MACE-MPA-0 (machine-learned potential) run on ZrTi4Co (P4/mmm, no. 123), (110) slab, 8.4 Å thick finished: surface energy = 1.63 J/m²
PBEsol+DMFT run on manganese diantimonide (Pa-3, no. 205), (111) slab, 11.2 Å thick finished: largest lasting moment of a d shell in the paramagnet = 3.357 μB, largest instantaneous moment of a d shell = 3.523 μB
PET-OMAD-S (machine-learned potential) run on TaMo3Ge4Si4 (Pm, no. 6) finished: shear modulus (Hill average) = 118.0 GPa, Young's modulus (Hill average) = 289.0 GPa, Poisson's ratio (Hill average) = 0.225
DFT (PBEsol) run on Y5Ge3 (P63/mcm), Mg substituting for Ge, 1 in 12 finished: density of states within about 0.4 eV of the Fermi level = 0.749 states/eV per atom